Computed values

r2SCAN gives a (201)-oriented surface of HfTa2Si6 in C222 a surface energy of 1.98 J m⁻².
r2SCAN predicts that a (211)-oriented surface of Y5Mg24 in I-43m has a surface energy of 0.91 J m⁻².
r2SCAN predicts that K2CuP in Cmcm has a net magnetization of 0.00 μ_B/atom.
r²SCAN+rVV10 predicts that a (001)-oriented surface of AgIn3Sb2Te2 in P-4m2 has an E_vac − E_CBM (semilocal DFT) of 4.63 eV and an ionization potential (semilocal DFT) of 4.87 eV.
r2SCAN gives Nb6Ni6Zn in R-3m a formation enthalpy of -0.23 eV atom⁻¹.
r²SCAN+rVV10 predicts that Bi2GeSe4 in R-3m has a volume of 27.0 Å³/atom.
r2SCAN predicts that the point defect F(i) in Ba2Y2O5 in C2/m (remark: may include the filling of a band) has an interstitial fluorine binding energy of 2.23 eV.
r2SCAN predicts that Be2SnSiP4 in I-4 has a donor level depth EC − ED (hydrogenic model) of 41.2 meV, a hydrogenic donor radius of 15.8 angstrom and a static relative permittivity εr screening a point charge of 11.0.
r2SCAN predicts that a (102)-oriented surface of CaCu2Sn2 in P4/nmm has a work function Φ of 4.06 eV.
r2SCAN gives HgCd3S4 in P-43m an optical dielectric constant calculated with r2SCAN of 6.26.
r2SCAN gives a (11-2)-oriented surface of PrZnAl in C2/m a surface energy of 1.06 J m⁻².
the study of a defect (r²SCAN, against HSE06's band edges) predicts that the point defect Ni(i) in Ca4GeN4 in P21/c has a ΔHf of the defect at EF = E_VBM + Eg/2 in its most favorable growth limit of 1.80 eV and a ΔEf of the interstitial (EF at mid-gap, μ of the pure element) of 1.55 eV.
r2SCAN predicts that Ru3Al2Ge4 in Cmcm has a density ρ of 7.91 g/cm³, an energy relative to the most stable decomposition products of 110 meV per atom, an E_coh of 4.95 eV atom⁻¹ and a total DOS at the Fermi energy of 0.36 per eV per atom.
r²SCAN+rVV10 gives Ca2Cu3Zn2 in Cmcm a density ρ of 5.22 g/cm³, an energy relative to the most stable decomposition products of 46 meV per atom, an E_coh of 3.03 eV atom⁻¹ and a total DOS at the Fermi energy of 0.50 per eV per atom.
r2SCAN gives the neutral point defect Va(Mn) in CaMn2Ge2 in I4/mmm (under manganese-rich conditions) a ΔEf of 1.43 eV.
r2SCAN predicts that a (20-21)-oriented surface of Sr2Pt3In4 in P-62m has a surface energy of 0.88 J m⁻².
r2SCAN gives MoRh16Pt7 in Cm a formation enthalpy of -0.07 eV atom⁻¹.
HSE06+TS (on r²SCAN+rVV10's structures) predicts that 3R-MoSe2 (scheme: MBD-FI, parts: layers) has an exfoliation energy from HSE06 with the Tkatchenko–Scheffler correction of 33.2 meV/Å^2.
r²SCAN+rVV10 predicts that Rb3K3Zn4Sn3Se13 in R3m has a density ρ of 3.62 g/cm³, an energy relative to the most stable decomposition products of 54 meV per atom and an E_coh of 3.15 eV atom⁻¹. In the lab, Rb3K3Zn4Sn3Se13 (trigonal) shows a density of 3.435 g/cm³ (single crystal, calculated from X-ray cell).
r2SCAN gives Zr2GeAs3 in P-4m2 an E_surf for the lowest-energy termination of the most easily formed face of 0.66 J m⁻² and a work function Φ for the most stable facet and termination of 4.90 eV.
r²SCAN+rVV10 predicts that ZnAlAsS in Pmn21 has a formation enthalpy of -0.79 eV atom⁻¹.
r2SCAN gives YCu5Al7 in Imm2 a density ρ of 5.21 g/cm³, an energy relative to the most stable decomposition products of -13 meV per atom, an E_coh of 4.13 eV atom⁻¹ and a total DOS at the Fermi energy of 0.23 per eV per atom.
r2SCAN predicts that Sr7MnRu8F48 in P1 has a volume of 13.0 Å³/atom.
r2SCAN predicts that the (100) surface of Nb7Ga24Pb in P4/mmm has a surface energy of 1.06 J m⁻².